Simulation summary

Task: estimate the HSE06-D3(BJ)//r2SCAN+rVV10 result for the reaction Si3H8(g) → SiH(SiH3)2* + H* (dissociative adsorption) at two neighbouring rebonded atoms at a step's foot (bare Si and bare Si) on clean Si(001)-2×1 with rebonded SB steps (4.73 nm² cell) (remark: r2SCAN+rVV10 missed its lab check on barriers; a structure isn't fully relaxed; other bonds change too; the steps were kept buckled, though a level form with spins is lower in some methods).
Answer: reverse barrier (largest rise from a minimum to a saddle) 2.15 eV

Q: What does HISS give for H at an interstitial site in amorphous In-Si oxide (In:Si = 5:1 at. ratio) (155-atom supercell, sample 3, EF at the CBM, referenced to ½H2) (remark: a learned potential made the glass; not checked against measurements)?
A: The formation energy at the most stable site (charge +1) is -1.05 eV and the formation energy at the most stable site (charge -1, counting only the hydride at -1) is -0.01 eV.

Q: What does HISS give for the V(N)-C(Si) complex in beta-Si3N4 (No. 176) (3-coordinate N site, mean N–Si bond length 1.73 Å, spin-only moments 1 μB (charge +2) and 0 μB (charge +1)) (remark: one charge is never the lowest (negative U); such values missed their lab check)?
A: The relaxation energy (charge +2, from the geometry of charge +1) is 1.58 eV, the Huang Rhys factor (charge +2, from the geometry of charge +1) is 40, the effective phonon energy (charge +2, along the +2/+1 configuration coordinate) is 36 meV, the relaxation energy (charge +1, from the geometry of charge +2) is 1.86 eV, the Huang Rhys factor (charge +1, from the geometry of charge +2) is 36 and the effective phonon energy (charge +1, along the +2/+1 configuration coordinate) is 48 meV.

Task: estimate the r2SCAN result for decohesion at a (111) layer of interstitial hydrogen atoms in C (No. 227) (H coverage 9.12 atoms nm⁻² or 1 per 2 primitive 1×1 cells, no net cell charge, cleavage through a 1.54 Å interlayer gap) (remark: the guests' form in the crystal is probably only metastable; on a k-mesh that may miss the band edges).
Answer: calculated band gap (at a rigid opening of 0.25 Å) 0.54 eV, calculated band gap (at a rigid opening of 0.4 Å) 0.76 eV, calculated band gap (at a rigid opening of 0.45 Å) 0.84 eV, calculated band gap (at a rigid opening of 0.65 Å) 0.95 eV, calculated band gap (at a rigid opening of 0.9 Å) 0.98 eV and calculated band gap (at a rigid opening of 1.4 Å) 1.15 eV

Q: What does LAK on r2SCAN geometries give for an O atom (bonded to 3 In and 1 Zn; 3.40 Å from the defect) at interstitial H (charge -1; as a hydroxyl; nearest metals Zn at 2.4 Å, Zn at 2.5 Å, In at 2.7 Å, In at 2.8 Å and In at 3.0 Å) in amorphous ternary oxide containing indium and zinc in a mole ratio of 2 to 1 (remark: such values missed their lab check; a learned potential made the glass; metals trap two of the electrons, and in HSE06 such forms are almost never as stable as charge +1; includes a lasting rearrangement of the glass)?
A: The quadrupole coupling C_Q of ¹⁷O is 2.45 MHz.

Task: estimate the r2SCAN+rVV10 on rescaled r2SCAN geometries result for N(i) in Mo1 P1 (No. 187) (most favorable site, N coordination: 1 P + 3 Mo, host P off-lattice, referenced to NH3 with H2 as product) (remark: not checked against measurements).
Answer: solution energy (without zero-point energy) 3.44 eV and solution energy (with zero-point energy from r2SCAN) 3.05 eV

Task: estimate the ωB97M-V/SMD//B3LYP-D4 result for the third transition state in the aqueous cleavage of the Ge-Ge bond of GeH2(GeH3)-GeH3 (a cluster model of germanium) by F⁻ (6 further explicit waters, etchant at 1 mol/L, direct path with no adduct; at this point: H transfer).
Answer: intrinsic atomic orbital charge on the central Ge 0.69 e and intrinsic atomic orbital charge on the leaving Ge -0.10 e

Q: What does HSE06 on r2SCAN+rVV10 geometries give for 4-layer GaS with AbbA BccB CaaC AccA stacking (atomic planes listed from the bottom, A/B/C for anions and a/b/c for cations) (remark: not checked against measurements)?
A: The calculated band gap is 2.5 eV.

Task: estimate the rev-vdW-DF2 result for migration of O atoms through the bulk copper lattice (remark: the same calculation in r2SCAN missed its lab check).
Answer: activation energy including any defect formation 0.51 eV

Q: What does DD-PBE0 on HSE06 geometries give for the V(N)-In(Ga) complex in Ga1 N1 (charge +2, spin 1/2, about Cs symmetry, nucleus: Ga with 3 N at 1.88 Å, 3.38 Å from the atom with the most spin)?
A: The quadrupole coupling eQVzz/h of ⁶⁹Ga is 96.7 MHz and the net spin on the atom (in its Voronoi cell) is 0.083 electrons.

Q: What does r2SCAN give for Ni(Hf) in baddeleyite-type HfO2 (charge state -2, 2 unpaired electrons)?
A: The distance from Ni to O (the 4th nearest O) is 2.17 Å, the stretching force constant between Ni and O (the 4th nearest O) is 0.2 eV/Å², the distance from Ni to O (the 5th nearest O) is 2.26 Å, the stretching force constant between Ni and O (the 5th nearest O) is -1.2 eV/Å², the distance from Ni to O (the 6th nearest O) is 2.29 Å and the stretching force constant between Ni and O (the 6th nearest O) is -1.0 eV/Å².

Q: What does PBEsol on HSE06 geometries give for the Sc(Hf)-F(O) complex in Hf1 O4 Zr1 (No. 7) (polar orthorhombic phase, Hf and Zr in alternate (001) planes, charge -1, spin 1/2, on the O site with 2 Hf and 1 Zr at a mean 2.11 Å, about C1 symmetry, nucleus: Zr with 7 O at 2.02 to 2.30 Å, 3.52 Å from the atom with the most spin) (remark: not checked against measurements)?
A: The quadrupole coupling eQVzz/h of ⁹¹Zr is 23.0 MHz.

Task: estimate the collision theory for hard spheres 5 Å across result for the gas-phase insertion Ga(CH3)3 + SiHCl → Ga(SiHClCH3)(CH3)2 (remark: not checked against measurements; no saddle was found, and the real rate may be far lower; may be far slower at low pressure).
Answer: log10 of an upper bound on the rate constant in cm³ molecule⁻¹ s⁻¹ (100 °C, high-pressure limit) -9.5, log10 of an upper bound on the rate constant in cm³ molecule⁻¹ s⁻¹ (200 °C, high-pressure limit) -9.4, log10 of an upper bound on the rate constant in cm³ molecule⁻¹ s⁻¹ (300 °C, high-pressure limit) -9.4 and log10 of an upper bound on the rate constant in cm³ molecule⁻¹ s⁻¹ (400 °C, high-pressure limit) -9.3

Task: estimate the ωB97X-D3(BJ) result for the pre-reaction complex of the gas-phase ligand exchange WBr5 + SiH2I2 → WBr4I + SiH2BrI (spin doublet).
Answer: Si-Br distance (bond that the reaction forms) 3.32 Å and Si-Br Mayer bond order (bond that the reaction forms) 0.07

Q: What does r2SCAN on HSE06 geometries give for the V(Al)-Y(Al) complex in Al1 N1 (charge -2, spin 1/2, about Cs symmetry, nucleus: Al with 5 N at 1.86 to 2.23 Å, 1.86 Å from the atom with the most spin)?
A: The quadrupole coupling eQVzz/h of ²⁷Al is 8.77 MHz and the net spin on the atom (in its Voronoi cell) is -0.011 electrons.

Task: estimate the r2SCAN+rVV10 on rescaled rev-vdW-DF2 geometries result for subsurface interstitial P under the Sc-terminated ScSi(010) surface (axes c < a < b, 1.7 P atoms/nm², most stable site 2.15 to 4.3 Å deep) (remark: the same calculation in rev-vdW-DF2 missed its lab check on pure metals).
Answer: absorption energy (P taken from gaseous PH3 minus 3/2 H2, negative if exothermic) 1.17 eV and energy relative to P on the surface 3.18 eV